Calculated properties

Calculations on a neutral antimony vacancy defect (VSb) (next to 2 Ga and 2 In) in InGa3AlSb5 (P1) (30-atom cell) with r2SCAN yield a theoretical gap between filled and empty levels of 0.000 eV.